Computed values

We ran MACE-MPA-0 (machine-learned potential) on LuY2ScO6 (space group P3m1, #156) and found that its stiffness matrix element C11 is 246.8 GPa, its stiffness matrix element C12 is 145.3 GPa, its stiffness matrix element C13 is 101.0 GPa, its stiffness matrix element C33 is 184.0 GPa and its stiffness matrix element C44 is 79.17 GPa.